Computed values

With SOGGA, we obtain for Ge-site Sb (site 3 of 3) in orthorhombic La2Pt3AgGe4 (C222) (site fraction 1/12) (remark: doubtful: it includes the strain energy of another functional's geometry) a substitution energy of -0.11 eV. Calculations on Al-site Sn in trigonal CoAgAl2 (P-3m1) (site fraction 1/18) with MACE-MPA-0 (machine-learned potential) yield a substitution energy of 0.90 eV. With PBEsol, we obtain for Cu-site Ag (site 3 of 3) in monoclinic ScHf2Cu9 (C2/m) (site fraction 1/27) a substitution energy of 0.58 eV. With HSE06, we obtain for Rh-site Cd in CsCl-type RhIn (Pm-3m) (site fraction 1/16) a substitution energy of 2.63 eV. With PBEsol, we obtain for K-site Sr (site 1 of 2) in rhombohedral K2TlAsCl6 (R3) (site fraction 1/6) a substitution energy of -0.51 eV. Calculations on N substituting for Te in Zr5Te4 (I4/m) (1 in 12) with HSE06 yield a substitution energy of 0.82 eV. Calculations on Bi-site Sn in tetragonal Y2BiO2 (I4/mmm) (site fraction 1/5) with PBEsol yield a substitution energy of 0.50 eV. With HSE06, we obtain for C substituting for N (site 2 of 3) in Ti8N4O (P-4m2) (1 in 8) a substitution energy of 1.59 eV.